Simulation summary

formula; symmetry; system; functional; remark; result
Cu3AsS2Se2; #42; -; DFT-r2SCAN; -; density of states within about 0.4 eV of the Fermi level 0.277 states/eV per atom
Mg2Zn3Se5; #119; (100) surface, 8.1 Å thick film; HISS; -; ionization potential 6.92 eV
Mg3Au2Zn; #123; -; SevenNet-0 (machine-learned potential); -; lowest optical phonon at the zone centre (negative if imaginary) 47.23 cm⁻¹
CoPtPdNi; I-4m2; (100) surface, 7.5 Å film; DFT-PBEsol; -; surface energy 2.33 J/m²
In4PAs3; R-3m; (11-20) surface, 9.9 Å film; MS0; doubtful: it includes the strain energy of another functional's geometry; surface energy 0.55 J/m²
BaTeI; #71; (010) surface, 9.7 Å thick film; DFT-r2SCAN; -; ionization potential 4.87 eV
Au2In2Bi; Cmc21; -; DFT-r2SCAN; -; "lattice constant a 4.110 Å; lattice constant b 19.35 Å; lattice constant c 6.004 Å; density 11.58 g/cm³; mean distance to the nearest neighbour 2.860 Å; shortest distance between two atoms 2.833 Å"
W2Al3Ge; #38; -; DFT-PBEsol; -; energy of formation 0.00 eV per atom
Nb4Pd3Pt9; #8; -; DFT-PBEsol; -; "density of states within about 0.4 eV of the Fermi level 0.579 states/eV per atom; energy of mixing from NbPt3 and NbPd3 in the Pmmn structure -14.29 meV/atom"
Nb5WC3; #156; Ta-on-W substitution, sublattice concentration 1/4; vdW-DF; doubtful: it includes the strain energy of another functional's geometry; substitution energy -0.86 eV
La3N2S; #164; (11-20) surface, 7.6 Å thick film; DFT-r2SCAN; -; work function 2.64 eV
CsGeBiBr6; #149; (11-20) surface, 14.5 Å thick film; HSE12s; -; electron affinity 3.51 eV
BaPdNiZn; #160; La-on-Ba substitution, sublattice concentration 1/8; DFT-HSE06; -; density of states within about 0.4 eV of the Fermi level 0.369 states/eV per atom
CrIr5; #65; -; mBEEF; doubtful: it includes the strain energy of another functional's geometry; energy of formation -0.13 eV per atom
BaSr2Ca3; #123; (110) surface, 9.7 Å thick film; DFT-PBEsol; doubtful: the cells may differ in a second way, such as a distortion that only some of them made, so their differences needn't come from the stated change; surface energy 0.44 J/m²
Hf4ZrCo5; #123; (110) surface, 8.8 Å thick film; DFT-PBEsol; -; "mean distance to the nearest neighbour 2.566 Å; distance between the film's outermost nuclei 6.788 Å; shortest distance between two atoms 2.486 Å"
MgScCu2Ga2; P-3m1; neutral Mg vacancy, 36-atom cell; r2SCAN+rVV10; -; density of states within about 0.4 eV of the Fermi level 0.444 states/eV per atom
TiTaMoAl; P4mm; -; DFT-PBEsol; -; elastic Debye temperature 388.4 K
Y2IrIn; #123; neutral Y-on-Ir antisite defect, supercell size: 32 atoms, reference: pure elements; DFT-PBEsol; -; defect formation energy 2.40 eV
Ta4Pt; I4/m; -; PET-OMAD-S (machine-learned potential); -; volume 17.1 Å³ per atom
YB6 (yttrium hexaboride); #221; -; optB88-vdW; -; density of states within about 0.4 eV of the Fermi level 0.120 states/eV per atom
Cu3AsSe4; #215; P-on-Se substitution, sublattice concentration 1/16; r2SCAN+D3(BJ)-ATM; -; density of states within about 0.4 eV of the Fermi level 0.449 states/eV per atom
WMoSe3Te; #187; -; B3LYP; -; "calculated widest gap near the Fermi level 1.250 eV; calculated gap between filled and empty levels 1.250 eV"
ZrSnS4; #12; sheet, thickness of 2 layers; r2SCAN+D3(BJ); -; hole mass (harmonic mean over directions) 0.383 m_e